First-principles data

When further H atom added to Mo(110) with an existing H coverage of 5.3 atoms nm⁻² (1.12 nm² cell) is calculated with optB88-vdW//rev-vdW-DF2 (remark: the same calculation in rev-vdW-DF2 missed its lab check on clean surfaces), the energy of formation from H2(g) is -0.84 eV and the E_ads − E_ads(clean surface), positive if weaker is -0.17 eV.

When C adsorbed on the Al/Ni-terminated (110) surface of NiAl with 10.7 preadsorbed O atoms per nm² (0.94 nm² cell) is calculated with optB88-vdW//rev-vdW-DF2 (remark: the same calculation in rev-vdW-DF2 missed its lab check on clean surfaces; the surface itself rearranges), the formation energy (reference species: CH4(g), H2(g)) is 2.08 eV and the E_ads − E_ads(clean surface), positive if weaker is 0.08 eV.

When CH3O adsorbed on the Mo/N-terminated (001) surface of β-Mo2N is calculated with optB88-vdW//rev-vdW-DF2 (remark: the same calculation in rev-vdW-DF2 missed its lab check), the formation energy taking CH4(g), H2O(g) and H2(g) as reference states is -0.16 eV.

We ran r²SCAN on a single N-for-O substitution in a low-density model of amorphous InGaZnO4 at 5.53 g/cm³ (at an O site originally bonded to Ga at 1.85 Å, Zn at 1.87 Å, Zn at 1.97 Å, Fermi level at the conduction band minimum, against ½N2 and ½O2) (remark: a learned potential made the glass; not checked against measurements, and a related check on crystals missed; one site in one model) and found that its formation energy in charge state +1 is 5.10 eV.

We ran HISS on an O vacancy near the interface of SiO2 on the polar faces of 4H-SiC (model 3) (1.7 Å into the amorphous SiO2 from interface 2, the C face, (000-1), of 4H-SiC against SiO2, at a site bonded to 2 Si, Fermi level at the VBM of 4H-SiC, against O2 molecules) (remark: one site in one model; not checked against measurements) and found that its defect formation energy in charge state 0 is 5.86 eV.

We ran r2SCAN+rVV10//rev-vdW-DF2 on Ru(CH2CHCHCH2) adsorbed on Ru(0001) (remark: the same calculation in rev-vdW-DF2 missed its lab check) and found that its formation energy, ΔE_form, using solid Ru, CH4 gas and H2 gas as references is 3.99 eV.

We ran rev-vdW-DF2 on CH3CC adsorbed on the Co/Si termination of CoSi(100) (remark: this method missed its lab check) and found that its formation energy (reference species: CH4(g), H2(g)) is 3.52 eV.

When SiH on Co(0001) is calculated with rev-vdW-DF2 (remark: this method missed its lab check), the formation energy (reference species: SiH4(g), H2(g)) is -0.99 eV.

We ran optB88-vdW//rev-vdW-DF2 on Ti(cyclo[CCHCHCHCH])(N(CH3)2)3 adsorbed on Si-terminated TiSi(210) (axes b < c < a) (remark: the same calculation in rev-vdW-DF2 missed its lab check) and found that its E_f (vs. Ti(s), CH4(g), NH3(g), H2(g)) is 6.94 eV.

When chlorine incorporated in place of oxygen in an amorphous oxide of In, Ga and Zn in the atomic ratio 1:1:4 (at an O site originally bonded to Zn at 1.94 Å, Zn at 1.99 Å, Zn at 2.01 Å, Zn at 2.02 Å, Fermi level at the conduction band minimum, against ½Cl2 and ½O2) is calculated with HSE (remark: a learned potential made the glass; not checked against measurements; one site in one model; may include the glass's own relaxation), the formation energy in charge state +1 is 0.81 eV and the formation energy in charge state -1 is 2.57 eV.

When H adatom on Rh(111) already carrying 9.9 Si atoms/nm² (1.01 nm² cell) is calculated with RPBE//rev-vdW-DF2 (remark: the same calculation in rev-vdW-DF2 missed its lab check on clean surfaces), the energy of formation from H2(g) is -0.39 eV and the E_ads − E_ads(clean surface), positive if weaker is -0.02 eV.

We ran r²SCAN on substitutional N at the O site in amorphous In2O3 (at an O site originally bonded to In at 2.07 Å, In at 2.08 Å, In at 2.14 Å, Fermi level at the conduction band minimum, against ½N2 and ½O2) (remark: a learned potential made the glass; not checked against measurements, and a related check on crystals missed; one site in one model) and found that its formation energy in charge state +1 is 4.93 eV and its formation energy in charge state -1 is 4.97 eV.

When TiNBr3 adsorbed on the N/Ti termination of TiN(100) is calculated with rev-vdW-DF2 (remark: this method missed its lab check), the E_f (vs. Ti(s), HBr(g), NH3(g), H2(g)) is -6.70 eV.

We ran optB88-vdW//rev-vdW-DF2 on CH2CH(CH)O on Ir(211) (remark: the same calculation in rev-vdW-DF2 missed its lab check) and found that its formation energy taking CH4(g), H2O(g) and H2(g) as reference states is 2.47 eV.

We ran r²SCAN on hydrogen interstitial near the heterointerface of an amorphous Al2O3 film on amorphous InGaZn4O7 (4.5 Å into the amorphous Al2O3 from interface 1, bonded to 1 O at charge +1, bonded to 2 Al at charge -1, Fermi level at the VBM of amorphous InGaZn4O7, against H2 molecules) (remark: one site in one model; not checked against measurements) and found that its defect formation energy in charge state +1 is -2.15 eV, its defect formation energy in charge state 0 is 2.36 eV and its defect formation energy in charge state -1 is 3.40 eV.

When interstitial F in amorphous Ga-Zn oxide (Ga:Zn = 1:1) (at a site where it rests at charge -1 as a fluoride ion, with F bonded to Zn at 2.03 Å, Zn at 2.05 Å, Fermi level at the conduction band minimum, against ½F2) is calculated with HSE06 (relaxed in HSE06) (remark: a learned potential made the glass; not checked against measurements; one site in one model), the formation energy in charge state -1 is -3.60 eV.

When near-interface N vacancy in Si3N4/Si(001) (1.6 Å into the amorphous Si3N4 from interface 2, at a site bonded to 3 Si, Fermi level at the VBM of Si, against N2 molecules) is calculated with HISS (remark: one site in one model; not checked against measurements), the defect formation energy in charge state +1 is 1.88 eV, the defect formation energy in charge state 0 is 4.21 eV and the defect formation energy in charge state -1 is 6.37 eV.

We ran DD-PBE0 on an interstitial O2 molecule in amorphous In-Ga oxide (In:Ga = 1:2) (mean over sites beside voids, Fermi level at the conduction band minimum, against O2 gas) (remark: a learned potential made the glass; not checked against measurements, and a related check on crystals missed; without dispersion) and found that its formation energy in charge state 0 is 1.49 eV, its formation energy in charge state -1 is 0.10 eV and its formation energy in charge state -2 is -0.97 eV.

When NH adsorbed on Si-terminated tetragonal MoSi2(112) precovered with 9.7 N per nm² (1.24 nm² cell) is calculated with rev-vdW-DF2 (remark: this method missed its lab check on clean surfaces; the surface itself rearranges; the layer has a lower arrangement that the search missed; may include a further rebuilding of the surface), the formation energy (reference species: NH3(g), H2(g)) is -1.24 eV and the E_ads − E_ads(clean surface), positive if weaker is -0.64 eV.

We ran r²SCAN on an O vacancy near the interface of HfO2/SiO2 on Si(001) (3.5 Å into the amorphous HfO2 from interface 2, the first interface of SiO2 with HfO2, at a site bonded to 3 Hf, Fermi level at the VBM of Si, against O2 molecules) (remark: one site in one model; the defect moves or rebonds away from this site; a lower structure may be missing; not checked against measurements) and found that its defect formation energy in charge state +2 is 3.92 eV.

We ran HISS on F on O's site in amorphous In-Zn oxide (In:Zn = 1:2) (mean over sites, Fermi level at the conduction band minimum, against ½F2 and ½O2) (remark: a learned potential made the glass; not checked against measurements; the sites that gave a value needn't be typical; some sites trap no further electrons; some of its traps are shallow in r2SCAN, and may ionise in a larger cell) and found that its formation energy in charge state -1 is 0.48 eV.

We ran RPBE//rev-vdW-DF2 on TaN adsorbed on N-terminated ε-TaN(10-11) (remark: the same calculation in rev-vdW-DF2 missed its lab check) and found that its formation energy, ΔE_form, using solid Ta, NH3 gas and H2 gas as references is -0.02 eV.

We ran RPBE//rev-vdW-DF2 on CH2NH2 adspecies on the Al termination of Al3Ta(110) (remark: the same calculation in rev-vdW-DF2 missed its lab check) and found that its formation energy taking CH4(g), NH3(g) and H2(g) as reference states is 0.93 eV.

We ran RPBE//rev-vdW-DF2 on SiC adspecies on the Si termination of CoSi2(111) (remark: the same calculation in rev-vdW-DF2 missed its lab check) and found that its formation energy taking CH4(g), SiH4(g) and H2(g) as reference states is 2.67 eV.

When SiHCl adsorbate on Ru/Si-terminated RuSi(110) in the CsCl structure is calculated with r2SCAN+rVV10//rev-vdW-DF2 (remark: the same calculation in rev-vdW-DF2 missed its lab check), the formation energy taking SiH4(g), HCl(g) and H2(g) as reference states is -1.81 eV.

We ran r²SCAN on an interstitially incorporated N2 molecule in amorphous indium-gallium oxide (In:Ga molar ratio of 2:1) (mean over sites beside voids, Fermi level at the conduction band minimum, against N2 gas) (remark: a learned potential made the glass; not checked against measurements; without dispersion) and found that its formation energy in charge state 0 is 1.50 eV.

We ran RPBE//rev-vdW-DF2 on CHCCO on Cu(111) (remark: the same calculation in rev-vdW-DF2 missed its lab check) and found that its formation energy taking CH4(g), H2O(g) and H2(g) as reference states is 6.71 eV.

When a Si vacancy near the interface of SiO2 on Si(001) under 1.5% biaxial tension (7.6 Å into the Si from interface 1, at a site bonded to 4 Si, Fermi level at the VBM of Si, against Si) is calculated with HISS (remark: one site in one model; the defect moves or rebonds away from this site; not checked against measurements), the defect formation energy in charge state -2 is 6.64 eV.

When Cl interstitial in amorphous Ga-Zn-O (Ga:Zn = 2:1) (at a site where it rests at charge -1 as a chloride ion, with Cl bonded to Ga at 2.26 Å, Zn at 2.55 Å, Fermi level at the conduction band minimum, against ½Cl2) is calculated with HSE06 (relaxed in HSE06) (remark: a learned potential made the glass; not checked against measurements; one site in one model; includes a lasting rearrangement of the glass), the formation energy in charge state -1 is -0.36 eV.

We ran RPBE//rev-vdW-DF2 on CH3C(O)CHC(CH2)O adsorbed on Si-terminated PtSi(011) (axes b < a < c) (remark: the same calculation in rev-vdW-DF2 missed its lab check) and found that its formation energy taking CH4(g), H2O(g) and H2(g) as reference states is 5.56 eV.

We ran HSE on O vacancy in the vicinity of the a-In3GaZn2O8/a-HfO2 interface (2.8 Å into the amorphous In3GaZn2O8 from interface 2, at a site bonded to 3 In + 1 Zn, Fermi level at the VBM of amorphous In3GaZn2O8, against O2 molecules) (remark: one site in one model; a lower structure may be missing; not checked against measurements) and found that its defect formation energy in charge state +2 is -0.51 eV.

When an interstitial O2 molecule in amorphous In-Ga oxide (In:Ga = 3:1) (at a site beside a void where it rests at charge 0 as a triplet O2 molecule, with O bonded to In at 2.64 Å, and O bonded to In at 2.51 Å, In at 2.51 Å, Fermi level at the conduction band minimum, against O2 gas) is calculated with DD-PBE0 (remark: a learned potential made the glass; not checked against measurements, and a related check on crystals missed; without dispersion; one site in one model; includes a lasting rearrangement of the glass), the formation energy in charge state -1 is 0.00 eV and the formation energy in charge state -2 is -0.60 eV.